Calculated properties

Within LDA, wz-Al0.75Sc0.25N with a cation-site La concentration of 8.33% ((0001) monodomain film, in-plane biaxial strain +1%, a single quasi-random Al32Sc12La4N48 configuration) (remark: the same calculation in r2SCAN+rVV10 missed its lab check) is found to have a piezoelectric strain coefficient d33,f of a clamped thin film, normal to the film plane of 13.78 pm/V.
Within r2SCAN+rVV10, (ethylcyclopentadienyl)(pyrrolyl)ruthenium adsorbed on amorphous MoO3 with 4.1 OH per nm² (a model of molybdenum's native oxide) (1.46 nm² cell) (remark: one patch of a glass that a learned potential made) is found to have a shortest N–H distance between the molecule and the surface (N in the molecule, H in the surface) of 1.62 Å and a Bader net charge of the adsorbate of 0.17 e.
Within PBEsol (partly with r2SCAN force constants) + T-matrix and Boltzmann transport, C-site Mo in 4H-SiC (polytype 4H, h site of the C sublattice, uncharged, Mo relaxed off-center like a vacancy-adjacent interstitial, mean over directions) (remark: the same calculation in r2SCAN missed its lab check; rough, as it's largely extrapolated to long waves; from a small supercell, whose images affect the defect strongly) is found to have a phonon thermal conductivity at 300 K and a defect density of 1 × 10²¹ cm⁻³ of 46.5 W/(m·K).
Within r2SCAN, interstitial O in Mo [Im-3m] (108-site supercell) is found to have a QTAIM atomic charge q(O) of -1.28 e, a shortest O-Mo interatomic distance of 1.94 Å, a number of nearest neighbors of the O atom of 6, a trace of the relaxation volume tensor of 8.8 Å^3, a minimum elastic dipole eigenvalue P_min of 8.1 eV and a middle eigenvalue of the elastic dipole Pij of 8.1 eV.
Within RPBE//r2SCAN+rVV10, the reaction SiHCl3(g) → SiCl3* + H* (dissociative adsorption) at two neighbouring rebonded atoms at a step's foot (bare Si and bare Si) on clean Si(001)-(2×1) with rebonded SB steps (A = 4.73 nm² per surface cell) (remark: r2SCAN+rVV10 missed its lab check on barriers; a structure isn't fully relaxed; its electronic state is in doubt; the steps were kept buckled, though a level form with spins is lower in some methods) is found to have an Ea (relative to the adsorbed state) of 0.17 eV, a transition-state energy relative to the separated reactants of 0.39 eV, an activation energy for the back reaction of 2.07 eV and an overall barrier height, largest energy difference between any state and a later, higher one of 0.39 eV.
An O atom (bonded to 1 In and 2 Ga; 3.12 Å from the defect) at an O vacancy holding one H (charge -1; as H on metal; the missing O was bonded to 3 In and 1 Ga; nearest metals In at 2.0 Å, Ga at 2.1 Å, In at 2.2 Å, In at 2.4 Å and Ga at 3.2 Å) in In-Ga-O in the amorphous phase (In:Ga at. ratio 1:1) was studied in LAK on r2SCAN geometries (remark: such values missed their lab check; a learned potential made the glass; it may ionize in a larger cell; metals trap two of the electrons, and in HSE06 such forms are almost never as stable as charge +1), where its C_Q(¹⁷O) equals 4.78 MHz.
a near-interface Si dangling bond with two C and one N back-bonds at nitrided SiO2 on 4H-SiC(11-20) (0.6 Å into the 4H-SiC from interface 2, total charge 0, reaction: Si• + HF → Si-F + H) was studied in LC-ωPBE (remark: one path at one site in one model; not checked against measurements), where its ETS − EIS equals 0.76 eV, its barrier height for the reverse reaction equals 1.77 eV and its reaction energy equals -1.01 eV.
Within rev-vdW-DF2, Ag on Pt's site in free-standing monolayer 1T-PtSe2 (remark: such values missed their lab check) is found to have a (0/+) CTL above the VBM of -0.01 eV, a (0/+) CTL below the CBM of 1.31 eV, an absolute (+1/0) transition level (vacuum level = 0) of -5.87 eV, a (-/0) CTL above the VBM of 0.99 eV, a (-/0) CTL below the CBM of 0.31 eV and an absolute (0/-1) transition level (vacuum level = 0) of -4.87 eV.
Within r2SCAN-D4//ωB97X-D3(BJ), the reaction of GeH4 with N2H4 to form GeH3NHNH2 and H2 in the gas phase is found to have a ΔH_rxn at 298 K of 9.9 kJ mol⁻¹.
Si3Ge (P-4m2) with As on 4.17% of the Si sites (1.5×10²¹ cm⁻³) (ordered alloy, periodic array of neutral dopants, site beside 2 Si and 2 Ge, at the undoped r2SCAN lattice, site symmetry mm2, no spin-orbit coupling) was studied in LAK on r2SCAN geometries (remark: the same calculation in HSE06 missed its lab check; another form is close in energy, and other methods may prefer it), where its m*_opt (undoped host, rigid bands, same electron concentration) equals 0.473 m_e and its unscreened plasmon energy of the undoped host at matched electron density in the rigid-band approximation (RBA) equals 2.10 eV.
a polar o-phase (Pca21) Hf0.5Zr0.5O2 (101) film with 8 layers of metal ions and vacuum on both sides (clean slab, c as the polar axis, Hf layers alternating with Zr layers) was studied in r2SCAN+rVV10 (remark: not checked against measurements; includes the effect of the field from its faces' net charge), where its surface excess stress per side of the slab, parallel to the 5.04 Å cell axis (negative if compressive) equals -3.37 N/m, its excess stress per surface transverse to the 5.04 Å cell edge (positive values tensile) equals 1.66 N/m and its absolute in-plane excess shear stress per surface parallel to the 5.04 Å cell edge equals 0.22 N/m.
Within r2SCAN+rVV10, perovskite-phase LaAlO3 (film orientation: (110), biaxial strain: -2%, space group: Imma, No. 74) (remark: not checked against measurements) is found to have a total-energy difference (strained minus stress-free cell) of 60.0 meV per formula unit and an average in-plane normal stress (positive in tension) of -9.6 GPa.
perovskite SrTiO3:Ca (4 Ca_Sr per 8 f.u.) (one quasi-random cell, (001) film at -3% biaxial strain, space group P42mc, pseudocubic axes a ≤ b) was studied in r2SCAN+rVV10 (remark: not checked against measurements; the perovskite cell's tilts and polarity may come from its cation order; for one orientation of the dopants; the cell is polar, so this may be a frozen ferroelectric's response; omits the quantum motion that keeps real SrTiO3 non-polar; includes local shifts around the defects), where its polarization P from ionic displacements and formal charges equals 45.7 μC/cm2.
gaseous Cu(hfac)2(NMe3) (hfac: hexafluoroacetylacetonato) was studied in PBE0-D3(BJ), where its molecular dipole moment equals 5.27 D, its E_HOMO equals -7.46 eV, its theoretical HOMO/LUMO gap, ΔEH-L equals 4.52 eV, its zero-point vibrational energy equals 680.1 kJ mol⁻¹, its molar entropy under standard conditions of pressure, 298 K equals 841 J/(mol K) and its ω of the strongest IR band (harmonic) equals 1241 cm⁻¹.
rutile TiO2 with 2 La for Ti and 1 O vacancy in 8 formula units (lowest arrangement found, (101) film clamped to the lattice of MoO2, space group P1, the ideal rutile cell's axes) was studied in LDA (remark: not checked against measurements; the rutile cell is probably only metastable; the rutile cell is partly reconstructed; for one orientation of the dopants; undoped rutile TiO2 comes out much too soft; includes local shifts around the defects), where its site-averaged Ti polar displacement δa equals 0.001 Å, its mean polar off-centring of titanium along the b axis equals 0.005 Å, its average c-axis polar displacement of titanium atoms equals 0.062 Å and its polarization P from ionic displacements and formal charges equals 10.6 μC/cm2.
the reaction SiH3N(CH3)2* → N(CH3)2* + SiH3* on tetragonal MoSi2(112) was studied in non-spin-polarized r2SCAN+rVV10//rev-vdW-DF2 in VASP (remark: the same calculation in rev-vdW-DF2 missed its lab check; these minima needn't be the lowest), where its activation barrier of the forward step, referenced to the local minimum just before the saddle point equals 0.511 eV and its reverse reaction barrier, Eb,rev, from the minimum reached by downhill relaxation from the TS to the product side equals 1.037 eV.
Within ωB97M(2)//PBE0-D3(BJ), the gas-phase reaction Si2Cl6 → SiCl2SiCl3 + Cl (remark: not checked against measurements) is found to have an enthalpy of reaction at 298 K of 450.2 kJ mol⁻¹.
The reaction OH* + BuPO3H2 → O2P(OH)Bu* + H2O (BuPO3H2 = butylphosphonic acid) on Cu native-oxide surrogate, Cu2O(100) with 5.6 bridging OH per square nanometer (A = 1.43 nm² per cell) was studied in rev-vdW-DF2//r2SCAN+rVV10 (remark: not checked against measurements), where its reaction energy to the adsorbed products, relative to the separated reactants equals -0.90 eV, its energy of the separated products relative to the separated reactants equals -0.78 eV, its E(separated products) − E(separated reactants), with the surface annealed equals -0.98 eV and its desorption energy E_des of the gas-phase product equals 0.12 eV.
A Hf atom (bonded to 5 O at 2.02 to 2.34 Å and 1 Hf at 3.43 Å; 1.9 Å from the defect's centre; 2.2 Å into the amorphous HfO2 from the interface) at an O vacancy (charge 0; 3.1 Å into the amorphous HfO2 from the interface) in a stack of amorphous HfO2 on an amorphous Al2O3 substrate was studied in HSE06 ΔSCF (remark: atoms' shifts narrowly missed their lab check; one small model of the interface; the frozen core made Hf's shifts 21% too large in test molecules), where its Hf 4f chemical shift from the average binding energy in the bulk-like region of the amorphous HfO2 in the absence of the defect equals -0.07 eV.
Sn-site In in tetragonal SnO was studied in DD-RSH-CAM + a hydrogenic model with r2SCAN's band mass (remark: an unsure finite-size correction; the host's gap may be too wide; this method missed its lab check), where its (-/0) CTL above the VBM equals 0.11 eV and its (-/0) CTL below the CBM equals 0.39 eV.
Within r2SCAN, β-Ga2O3 (C2/m) with Ta on 4.17% of the Ga sites (1.6×10²¹ cm⁻³) (periodic array of neutral dopants, site beside 6 O, at the undoped r2SCAN lattice, no spin-orbit coupling) (remark: the same calculation in HSE06 missed its lab check) is found to have a Burstein–Moss shift of the undoped host at the same electron concentration in the rigid-band approximation of 1.370 eV, a m*_opt (undoped host, rigid bands, same electron concentration) of 0.485 m_e and an unscreened plasmon energy of the undoped host at matched electron density in the rigid-band approximation (RBA) of 2.12 eV.
the fcc Cu(111) / 3 atomic planes of Ta-terminated WC-type TaN(0001) / fcc Cu(111) junction (bottom layer first, near-coincidence cell with 4, 3 and 4 surface unit cells, strain no more than 0.4%, twist angles between neighbouring crystals' close-packed directions θ1 = 30°, θ2 = 30°, leads mutually twinned) was studied in r2SCAN (remark: an idealized interface), where its net Bader charge of the lower Cu normalized to interface area equals -3.7 e/nm², its areal Bader charge density of the TaN equals 7.4 e/nm² and its net Bader charge per unit area of the upper Cu equals -3.7 e/nm².
Within HSE06, a complex of O-site F and a missing O atom in theta-Al2O3 (lowest formation energy configuration for each q) (remark: the supercell may bias an open shell's anisotropy; its two charges lie on unlike sites or axes; not checked against measurements) is found to have a thermodynamic transition level ε(0/-1) relative to the valence band maximum at a hydrostatic volumetric strain of -1.5% of 5.951 eV, a thermodynamic transition level ε(0/-1) relative to the valence band maximum at a hydrostatic volumetric strain of +1.5% of 5.885 eV, a thermodynamic transition level ε(0/-1) relative to the valence band maximum under -2% biaxial strain in the (001) plane of 6.218 eV, a (0/-1) charge transition level above the VBM at -1% strain under uniaxial stress along [100] of 5.921 eV and a (0/-1) charge transition level above the VBM at +1% strain under uniaxial stress along [100] of 5.913 eV.
the gas-phase electron-impact dissociative ionization e + Y(OH)3 → Y(OH)2⁺ + OH + 2e was studied in B2GP-PLYP-D3(BJ)//ωB97X-D3(BJ) (remark: not checked against measurements), where its 0 K thermochemical limit for the reaction equals 10.96 eV.